Computed values

| crystal | system | method | remark | result |
|---|---|---|---|---|
| β-Si<sub>3</sub>N<sub>4</sub>(0001) with 6.0 × 10¹⁴ NH<sub>2</sub>/cm² and 6.0 × 10¹⁴ NH/cm² | etch step (*N)2(*NH)ZrF + HF(g) → (*N)2ZrF2···*NH2 (HF adding across the Zr-N back bond (to *NH); Zr in place of the reacting Si atom; the site also has a dative bond to *NH), in-plane cell area of 1.50 nm² | transition-state theory on HSE06-D3(BJ)//r2SCAN+rVV10 with a ωB97M-V cluster correction | r2SCAN+rVV10 missed its lab check on barriers | log10 of the rate of passage through the TS in s⁻¹ per free site from the gas-phase reactant at 1 Torr and 250 °C 3.3; log10 of the rate of passage through the TS in s⁻¹ per free site from the gas-phase reactant at 1 Torr and 600 °C 3.3 |
| OH-terminated α-cristobalite SiO<sub>2</sub>(101) with 4.9 OH nm⁻² as single silanols | reaction O-AlMe(OiPr)* + N2H4 → O-Al(OiPr)(NHNH2)* + CH4 (co-reactant's ligand exchange; following O-H* + AlMe2(OiPr) → O-AlMe(OiPr)* + CH4; the grafted Al is bonded to one O and one OH of the surface), simulation cell of area 1.63 nm² | transition-state theory on RPBE//r2SCAN+rVV10 | r2SCAN+rVV10 missed its lab check on barriers | lg(r/s⁻¹) per vacant site for reaction from the gas phase at 100 °C and 1 Torr -11.0; lg(r/s⁻¹) per vacant site for reaction from the gas phase at 200 °C and 1 Torr -8.4; lg(r/s⁻¹) per vacant site for reaction from the gas phase at 300 °C and 1 Torr -6.7; lg(r/s⁻¹) per vacant site for reaction from the gas phase at 400 °C and 1 Torr -5.5; log10 of the rate constant (s⁻¹) for reaction from the adsorbed state at 100 °C -4.4; log10 of the rate constant (s⁻¹) for reaction from the adsorbed state at 200 °C -0.8 |